## amorphous phase of Y2Si2O7, reaction Y-O + HF → Y-F + H-O of one molecule with one Y-O bond, at one 2.22 Å bond picked as typical, with the attacked Y bonded to 7 O, and the leaving O to 1 Si and 2 Y at angles of 100° and 131° to the bond, before the molecule comes
r2SCAN+rVV10 results
remark: a learned potential made the glass
atoms-in-molecules (AIM) charge on the Y undergoing attack: 2.28 e
leaving O Bader charge: -1.57 e

## amorphous phase of Y2O3, reaction Y-O + H2O → Y-OH + H-O of one molecule with one Y-O bond, at one 2.49 Å bond picked as typical, with the attacked Y bonded to 5 O, and the leaving O to 4 Y at angles of 102°, 114° and 115° to the bond, in the product
r2SCAN+rVV10 results
remark: a learned potential made the glass; other bonds change too; the molecule falls apart with no barrier; the attacked bond doesn't fully break
atoms-in-molecules (AIM) charge on the Y undergoing attack: 2.17 e
leaving O Bader charge: -1.44 e
net Bader charge on the reacting molecule's O: -1.41 e
QTAIM charge of the transferred H atom: 0.62 e